Calculated properties

Formula & Space group & Method & Remark & Highest Γ-point phonon frequency [cm^-1] \\
\hline
ordered RhZn₀.₅Mg₀.₅ & #123 & AM05 & without LO-TO splitting & 314 \\
Ba2CoAuN & P4/mmm & SOGGA & without LO-TO splitting & 834 \\
Ag₃Pt & #12 & EAM (force field) & without LO-TO splitting & 195 \\
ordered In₀.₆Al₀.₄As₀.₆Sb₀.₄ & #160 & r2SCAN meta-GGA & without LO-TO splitting & 359 \\